Computed values

compound  symmetry  case  theory  remark  result
gas-phase dissociation SnMe(OH)⁺ → Sn(OH) + CH3⁺  -  -  ωB97M-V//ωB97X-D3(BJ)  not checked against measurements  dissociation energy at 0 K 3.97 eV
reaction TiF* + H* → Ti* + HF* on Si/Ti-terminated C54-TiSi2(131) (axes a < b < c)  -  -  RPBE//rev-vdW-DF2  only an estimate, as no saddle converged  E_a relative to separately adsorbed reactants 1.88 eV
beta-Si₃N₄  P6₃/m, #176  silicon-site carbon, charge -1, spin 1/2, about C1 symmetry, nucleus: Si with 4 N at 1.72 to 1.79 Å, 3.0 Å from the atom with the most spin  PBEsol on HSE06 geometries  this charge is never the stable one  spin-up minus spin-down electron count in the atom's Voronoi cell 0.028 electrons
single gas-phase pair of neutral Ti and Kr atoms  -  lowest electronic state found, relative to the separate atoms  scalar-relativistic r2SCAN  not checked against measurements; r2SCAN's free Ti atom has a configuration that isn't the lowest in CCSD(T)  potential energy of interaction with the atoms 0.9 Å apart 199.8 eV; potential energy of interaction with the atoms 1 Å apart 130.3 eV; potential energy of interaction with the atoms 1.1 Å apart 87.05 eV; potential energy of interaction with the atoms 1.2 Å apart 59.55 eV; potential energy of interaction with the atoms 1.3 Å apart 40.80 eV; potential energy of interaction with the atoms 1.4 Å apart 28.24 eV
diamond cubic Si  -  manganese interstitial, charge +2, spin 5/2, about Td symmetry, nucleus: Si with 4 Si at 2.35 to 2.36 Å, 5.96 Å from the atom with the most spin, mean of 12 alike  r2SCAN on HSE06 geometries  -  spin-up minus spin-down electron count in the atom's Voronoi cell 0.007 electrons
a-Al₂O₃ with an OH site density of 7.2 sites/nm²  -  reaction [C2H3O2]* + Mo(CO)6 → [C2H3O2]Mo(CO)5* + CO at a full inhibitor layer of acetic acid (bound by AcOH + OH* → C2H3O2* + H2O; 5.4 per nm²), 1.11 nm² cell  r2SCAN+rVV10  one patch of a glass that a learned potential made; the reference layer relaxed to a lower form; the slab has a lower form  transition-state Bader charge of the reacting O atom -1.26 e; transition-state Bader charge of the reacting Mo atom 1.44 e; transition-state Bader charge of the reacting C atom 1.18 e
cubic BAs  F-43m, #216  phosphorus interstitial, charge -1, no free-carrier scattering, 1e20 defects/cm³  PBEsol (partly with r2SCAN force constants) + T-matrix and Boltzmann transport  the same calculation in r2SCAN missed its lab check on dopants that give free carriers; from a small supercell, whose images affect the defect strongly  decrease in the lattice contribution to the thermal conductivity at 300 K 90 %; excess thermal resistivity at 300 K 7.3 m K/kW
a 6-atom Sn cluster on bare tetragonal W2N(001), of the β-Mo2N type  -  unreacted with the surface  PBEsol  the same calculation in r2SCAN+rVV10 missed its lab check; the surface is metastable, as it has a lower form  energy of the heaped or upright form less the flat-lying form 0.02 eV
Li_i (intralayer) in free-standing monolayer 2H-MoSe₂  -  -  rev-vdW-DF2  -  favored charge state with the Fermi energy at the gap centre 0.00 e
Hf_W in free-standing monolayer 2H-WSe₂  -  -  rev-vdW-DF2  -  favored charge state with the Fermi energy at the gap centre -1 e
W(CH3C(CH2)(CH3)N)((CH3)3CN)(N(CH3)2)2 adsorbed on Si-terminated tetragonal WSi2(112)  -  -  rev-vdW-DF2  -  max. C-N bond length (adsorbate) 1.50 Å
bcc Sr  -  r2SCAN structure  r2SCAN with spin–orbit coupling  -  ρ₀ × λ, isotropic constant electron mean free path 26.6 ×10⁻¹⁶ Ω m²
RuAl  Pm-3m, #221  suspended (110)-oriented film, 2.95 nm in thickness,, 14 atomic layers, with 7.9 H atoms/nm² adsorbed in an ordered layer on the top face, 300 K, current along [001]  RPBE on rescaled r2SCAN geometries  not checked against measurements; a slightly lower magnetic state may exist; for the clean film: functionals differ widely on its moments  ballistic conductance normalized to the clean-film value in the same crystallographic direction 0.948
NbAl₃(1 1 0) slab  I4/mmm, #139  outer planes as cut: Al2/AlNb/Al2/AlNb at depths of 0.0/1.4/2.7/4.1 Å, axes: 3.8 × 3.8 × 8.6 Å  r2SCAN+rVV10//rev-vdW-DF2  not checked against measurements  surface energy per unit area (at mid-range chemical potentials) 1.7 J m⁻²
the aqueous cleavage of the Ga-O bond of [Ga(OH)3-OSi(OH)3]⁻ (a cluster model of a silicate of Ga) by HCl  -  3 further explicit waters, etchant at 1 mol/L, its parts already together, a path on which the metal first binds the new group  r2SCAN-D4/SMD//B3LYP-D4  this method missed its lab check; the change with temperature is unreliable; the metal has fewer neighbors than in many solids, so may react far more easily than its film; the metal may hold too few waters; ωB97M-V's barriers on metals are below measured ones; forms with a further bridge, which can be much lower, were left out  log10 of the per-bond transition state theory rate in s⁻¹ at 80 °C with 1 M preformed etchant complex 7.7
CsCl-type IrAl(110) / about 10 Å of melt-quenched TaN / CsCl-type IrAl(110) junction  -  mean of 3 small samples, listed from the bottom up, close-packed rows parallel  r2SCAN + Landauer transport  this method missed its lab check on sharp joins of pure metals; a learned potential made the glass  specific resistance (resistance × area) 18.4 fΩ m²